Computed values

Task: estimate the HSE06 ΔSCF on r2SCAN+rVV10 geometries result for a surface Hf atom (bonded to 6 O, and to O of the adsorbate; 1.5 Å below the adsorbate-free surface's top heavy atom; one of 2 alike) beside intact adsorbed Ti(OiPr)4 on hydroxylated monoclinic HfO2(-111), with 2.3 terminal OH and 2.3 bridging OH per nm² (coverage 0.57 per nm²) (remark: its lab check passed, but had no case like this; its calibration, in a metal, may not carry over; less sure for a transition metal in a compound).
Answer: core-level Hf 4f7/2 binding energy (from the vacuum level of the adsorbate-free surface, calibrated to one measured line) 21.30 eV

Task: estimate the HSE06 ΔSCF on r2SCAN+rVV10 geometries result for a Hf atom (in C8H19HfN2O2; bonded to 2 N and 2 O, and to 2 O of the surface) of the adsorbed product of the step O-Hf(NEtMe)3* + AcOH → O-Hf(NEtMe)2(OAc)* + HNEtMe (earlier: Hf(NEtMe)4 binds at O-H and loses NEtMe as HNEtMe) on OH-terminated α-cristobalite SiO2(101) bearing 4.9 single Si–OH groups per square nanometer (0.61 nm⁻² coverage) (remark: its lab check passed, but had no case like this; its calibration, in a metal, may not carry over; the product may have lower forms; less sure for a transition metal in a compound).
Answer: core-level Hf 4f7/2 binding energy (from the vacuum level of the adsorbate-free surface, calibrated to one measured line) 21.14 eV

Task: estimate the RPBE ΔSCF on r2SCAN+rVV10 geometries result for a Hf atom (bonded to 3 N and C, and to 3 Mo of the surface) of intact adsorbed HfCp(NMe2)3 on bare (110)-oriented molybdenum surface (0.89 nm⁻² coverage) (remark: its lab check passed, but had no case like this; partly dissociated, with a bond stretched by over 18%; its calibration, in a metal, may not carry over; less sure for a transition metal in a compound).
Answer: core-level Hf 4f7/2 binding energy (from the Fermi level, calibrated to one measured line) 15.00 eV